DFT results

PBEsol on HSE06 geometries predicts that Nb on Hf's site next to Sc on Hf's site in monoclinic HfO2 (P21/c) (charge -1, spin 1/2, about C1 symmetry, nucleus: Nb with 7 O at 1.96 to 2.28 Å, part of the defect and with the most spin) (remark: transition-metal guests' couplings missed their lab check; the orbital term is left out, and may be large) has a dipolar ⁹³Nb hyperfine coupling T (A∥ = A_iso + 2T) of 101 MHz.
PBEsol on HSE06 geometries predicts that the Cl–Nb complex (ClO–NbZr) in monoclinic zirconium dioxide (P2_1/c, #14) (charge +1, spin 1/2, on the O site with 3 Zr at a mean 2.09 Å, about C1 symmetry, nucleus: Nb with 6 O at 2.03 to 2.20 Å and 1 Cl at 2.37 Å, part of the defect and with the most spin) (remark: transition-metal guests' couplings missed their lab check; the orbital term is left out, and may be large) has a dipolar ⁹³Nb hyperfine coupling T (A∥ = A_iso + 2T) of -70.8 MHz.